compound & space group & theory & formation energy [eV/atom] \\
\hline
Eu₃Mg & Immm & r²SCAN & -0.04 \\
ScMgB & P3̄m1 & r²SCAN & -0.44 \\
CsLiPtSe₃ & C2/m & GGA-PBE & -0.77 \\
AuCN & P6mm & r²SCAN & 0.35 \\